According to SCAN+rVV10, lutetium tribromide (LuBr₃) [P6₃/m] has a calculated smallest direct gap of 3.720 eV.